Calculated properties

We ran optB88-vdW on La3Y2LuSb3P3 [Cm] and found that its density of states within about 0.4 eV of the Fermi level is 0.200 states/eV per atom.